Simulation summary

[Boltzmann transport at a constant relaxation time (r2SCAN's bands fitted to HSE06's, with spin-orbit coupling)] Mg₃BiSb₅ (I2₁2₁2₁), temperature: 900, bands: hse06, doping: 19: Seebeck coefficient at 900 K and an electron concentration of 10¹⁹ cm⁻³ in the constant relaxation time approximation = -456 μV/K, conductivity mass of electrons (n = 10¹⁹ cm⁻³, T = 900 K) = 0.35 m_e, N_v*K* for 10¹⁹ electrons/cm³ at T = 900 K = 6.1, n-type PF_max (900 K, τ = 10 fs) = 67.2 μW/(cm K²), peak thermoelectric power factor (PF) for electrons along the most favorable axis at 900 K with a constant relaxation time of 10 fs = 83.0 μW/(cm K²), n-type power factor anisotropy at 900 K (best-axis peak over worst-axis value at the same doping) = 2.2
[a constant relaxation time in r2SCAN with spin-orbit coupling] Cu₂ZnTiTe₄ (P3₁), temperature: 900, doping: 19: Seebeck coefficient at 900 K and an electron concentration of 10¹⁹ cm⁻³ in the constant relaxation time approximation = -554 μV/K, p-type Seebeck coefficient S (10¹⁹ cm⁻³, 900 K, CRTA) = 526 μV/K
[Boltzmann transport at a constant relaxation time (r2SCAN's bands fitted to HSE06's, with spin-orbit coupling)] SrMo₅O₈ (P2₁/c), temperature: 900, bands: hse06, doping: 19: Seebeck coefficient at 900 K and an electron concentration of 10¹⁹ cm⁻³ in the constant relaxation time approximation = -356 μV/K, conductivity mass of electrons (n = 10¹⁹ cm⁻³, T = 900 K) = 1.13 m_e, N_v*K* for 10¹⁹ electrons/cm³ at T = 900 K = 0.8, n-type PF_max (900 K, τ = 10 fs) = 16.1 μW/(cm K²), peak thermoelectric power factor (PF) for electrons along the most favorable axis at 900 K with a constant relaxation time of 10 fs = 25.1 μW/(cm K²), n-type power factor anisotropy at 900 K (best-axis peak over worst-axis value at the same doping) = 9.0
[Boltzmann transport at a constant relaxation time (r2SCAN's bands fitted to HSE06's, with spin-orbit coupling)] Sr₇Sn₂Bi₂ (R3̄m), temperature: 900, bands: hse06, doping: 19: Seebeck coefficient at 900 K and an electron concentration of 10¹⁹ cm⁻³ in the constant relaxation time approximation = -494 μV/K, conductivity mass of electrons (n = 10¹⁹ cm⁻³, T = 900 K) = 1.32 m_e, N_v*K* for 10¹⁹ electrons/cm³ at T = 900 K = 1.4, n-type PF_max (900 K, τ = 10 fs) = 27.0 μW/(cm K²), peak thermoelectric power factor (PF) for electrons along the most favorable axis at 900 K with a constant relaxation time of 10 fs = 36.9 μW/(cm K²), n-type power factor anisotropy at 900 K (best-axis peak over worst-axis value at the same doping) = 4.9
[Boltzmann transport at a constant relaxation time (r2SCAN's bands fitted to HSE06's, with spin-orbit coupling)] Li₃Sr₂NbP₄ (P3̄m1), temperature: 900, bands: hse06, doping: 19: Seebeck coefficient at 900 K and an electron concentration of 10¹⁹ cm⁻³ in the constant relaxation time approximation = -394 μV/K, conductivity mass of electrons (n = 10¹⁹ cm⁻³, T = 900 K) = 0.52 m_e, N_v*K* for 10¹⁹ electrons/cm³ at T = 900 K = 1.6, n-type PF_max (900 K, τ = 10 fs) = 29.2 μW/(cm K²), peak thermoelectric power factor (PF) for electrons along the most favorable axis at 900 K with a constant relaxation time of 10 fs = 35.7 μW/(cm K²), n-type power factor anisotropy at 900 K (best-axis peak over worst-axis value at the same doping) = 1.4
[Boltzmann transport at a constant relaxation time (r2SCAN's bands fitted to HSE06's, with spin-orbit coupling)] LiTlS (P4/nmm), temperature: 900, bands: hse06, doping: 19: Seebeck coefficient at 900 K and an electron concentration of 10¹⁹ cm⁻³ in the constant relaxation time approximation = -433 μV/K, conductivity mass of electrons (n = 10¹⁹ cm⁻³, T = 900 K) = 0.37 m_e, N_v*K* for 10¹⁹ electrons/cm³ at T = 900 K = 4.2, n-type PF_max (900 K, τ = 10 fs) = 52.2 μW/(cm K²), peak thermoelectric power factor (PF) for electrons along the most favorable axis at 900 K with a constant relaxation time of 10 fs = 55.6 μW/(cm K²), n-type power factor anisotropy at 900 K (best-axis peak over worst-axis value at the same doping) = 1.2